Calculated properties

compound & symmetry & case & functional & remark & electron affinity (EA) [eV] & measured \\
\hline
(11-20) rhombohedral Ga3InBP5 surface & R3m, No. 160 & 3.8 Å film & PBEsol & - & 3.9 & - \\
orthorhombic KAuSe (potassium gold selenide) & Cmcm, No. 63 & (010) slab, 8.1 Å film & r2SCAN & - & 2.3 & - \\
(100) alpha-V2O5 surface & Pmmn, No. 59 & 3.5 Å film & vdW-DF3-opt2 & - & 5.4 & V2O5 (Pmmn): electron affinity = 6.46 eV \\
BiInSe3 & Pnma & (010) surface, 8.2 Å film & BLYP & - & 4.0 & - \\
CsInBr2 & C2/c & (001) surface, 10.0 Å film & HSE06 & - & 1.8 & - \\
orthorhombic BaSr2O3 (barium strontium oxide) & Immm, No. 71 & (100) slab, 5.5 Å film & HISS & - & 1.2 & - \\
cubic Ba2CaFeO6 (barium calcium iron oxide) & Fm-3m, No. 225 & (110) slab, 5.8 Å film & PBEsol & - & 4.4 & - \\
monoclinic Be2HgZnSe4 (beryllium mercury zinc selenide) & Cm, No. 8 & (010) slab, 7.7 Å film & HSE06 & - & 3.5 & - \\
orthorhombic BaMg2S3 (barium magnesium sulfide) & Immm, No. 71 & (010) slab, 12.9 Å film & TPSS & - & 2.9 & - \\
CaO4Cl2 & - & neutral Cl vacancy in a sheet, 28-atom cell & r2SCAN+rVV10 & doubtful & 3.2 & - \\
monoclinic KAg3Te2 (potassium silver telluride) & C2/m, No. 12 & (110) slab, 13.0 Å film & HSE06 & - & 3.1 & - \\
(110) rock-salt ZnO surface & - & 6.0 Å film & r2SCAN & - & 4.9 & ZnO (P63mc): electron affinity = 4.35 eV (approximate) \\
triclinic GaS2 (gallium sulfide) & P-1, No. 2 & nanosheet, 1 layer & r2SCAN+D3(BJ) & - & 3.6 & - \\
(100) tetragonal Zn3Be2SSe4 surface & I-4m2, No. 119 & 3.8 Å film & HISS & - & 2.5 & - \\
tetragonal RbMgBi intermetallic & P4/nmm, No. 129 & (100) slab, 7.4 Å film & HSE06 & - & 2.9 & - \\
monoclinic ScNbO4 (scandium niobium oxide) & C2/c, No. 15 & (110) slab, 9.0 Å film & HSEsol & - & 2.4 & - \\